We ran r2SCAN on Zr₃Ti₂Au₃ [P6₃/mcm, No. 193] and found that its modulus of rigidity is 48.7 GPa, its Young's modulus (Y) is 131 GPa, its Poisson's ratio is 0.34, its mass per unit volume is 10.3 g/cm3, its bulk modulus −V(∂P/∂V) is 138 GPa and its universal anisotropic index is 0.09. When ErZnGa [P6₃mc, No. 186] is calculated with r2SCAN, the modulus of rigidity is 67.7 GPa, the Young's modulus (Y) is 161 GPa, the Poisson's ratio is 0.19, the mass per unit volume is 8.68 g/cm3, the bulk modulus −V(∂P/∂V) is 84.1 GPa and the universal anisotropic index is 0.17. When La₃IrIn [P2₁/m, No. 11] is calculated with r2SCAN, the modulus of rigidity is 14.6 GPa, the Young's modulus (Y) is 39.2 GPa, the Poisson's ratio is 0.34, the mass per unit volume is 7.69 g/cm3, the bulk modulus −V(∂P/∂V) is 40.8 GPa and the universal anisotropic index is 1.2. We ran r2SCAN on Ca₅Zn₄Ge [P4/mmm, No. 123] and found that its modulus of rigidity is 23.6 GPa, its Young's modulus (Y) is 59.0 GPa, its Poisson's ratio is 0.25, its mass per unit volume is 3.67 g/cm3, its bulk modulus −V(∂P/∂V) is 38.9 GPa and its universal anisotropic index is 1.3. When BaSr5Au4 [C2/m] is calculated with r2SCAN, the modulus of rigidity is 10.4 GPa, the Young's modulus (Y) is 27.8 GPa, the Poisson's ratio is 0.34, the mass per unit volume is 6.60 g/cm3, the bulk modulus −V(∂P/∂V) is 28.0 GPa and the universal anisotropic index is 2.7. We ran r2SCAN+rVV10 on C₁₂H₂₂N₁₀O₈ [P1̄, No. 2] and found that its modulus of rigidity is 7.6 GPa, its Young's modulus (Y) is 20.6 GPa, its Poisson's ratio is 0.35, its mass per unit volume is 1.65 g/cm3, its bulk modulus −V(∂P/∂V) is 20.9 GPa and its universal anisotropic index is 5.0. When ordered GaSb₀.₇₅As₀.₂₅ [P4̄3m, No. 215] is calculated with r2SCAN+rVV10, the modulus of rigidity is 37.1 GPa, the Young's modulus (Y) is 92.1 GPa, the Poisson's ratio is 0.24, the mass per unit volume is 5.55 g/cm3, the bulk modulus −V(∂P/∂V) is 59.4 GPa and the universal anisotropic index is 0.41. When GeVTe₄ [Cmc2₁, No. 36] is calculated with r2SCAN+rVV10, the modulus of rigidity is 20.1 GPa, the Young's modulus (Y) is 48.9 GPa, the Poisson's ratio is 0.21, the mass per unit volume is 6.28 g/cm3, the bulk modulus −V(∂P/∂V) is 24.5 GPa and the universal anisotropic index is 1.4. We ran r2SCAN on ordered CaMg₂.₅Zn₂.₅ [Pmmm, No. 47] and found that its modulus of rigidity is 35.6 GPa, its Young's modulus (Y) is 84.8 GPa, its Poisson's ratio is 0.19, its mass per unit volume is 3.49 g/cm3, its bulk modulus −V(∂P/∂V) is 45.5 GPa and its universal anisotropic index is 0.13. We ran r2SCAN+rVV10 on Na₂(NH₃)₂B₁₂H₁₂ [P3̄m1, No. 164] and found that its modulus of rigidity is 6.0 GPa, its Young's modulus (Y) is 16.1 GPa, its Poisson's ratio is 0.34, its mass per unit volume is 1.19 g/cm3, its bulk modulus −V(∂P/∂V) is 16.9 GPa and its universal anisotropic index is 1.4. When Ta₅W₃ [P4/mmm, No. 123] is calculated with r2SCAN, the modulus of rigidity is 65.2 GPa, the Young's modulus (Y) is 179 GPa, the Poisson's ratio is 0.37, the mass per unit volume is 17.7 g/cm3, the bulk modulus −V(∂P/∂V) is 239 GPa and the universal anisotropic index is 0.27. When Mg4Cu3 [P6/mmm] is calculated with r2SCAN, the modulus of rigidity is 41.6 GPa, the Young's modulus (Y) is 104 GPa, the Poisson's ratio is 0.25, the mass per unit volume is 4.16 g/cm3, the bulk modulus −V(∂P/∂V) is 69.6 GPa and the universal anisotropic index is 0.34.